Calculated properties

Al2BP2As (I-4m2); PET-MAD-S 1.6+D3(BJ) (machine-learned potential); ΔH_f -0.33 eV atom⁻¹
(100) CuHfGe₂ surface (#129), 5.6 Å thick; r2SCAN+SOC (remark: doubtful: it includes the strain energy of another functional's geometry); surface energy σ 1.85 J/m²
CdCaI₄ (#12); rVV10; incompressibility 18 GPa
calcium metavanadate (#12); DFT-HSE06; computed band gap 4.55 eV